With r2SCAN+rVV10, we obtain for the (001) facet of NaP in P2_12_12_1, No. 19 (15.1 Å film) an electron affinity χ of 1.27 eV.
With PET-MAD-S 1.6 (machine-learned potential), we obtain for Mo3W4C7 in P-6m2, No. 187 an incompressibility of 309 GPa.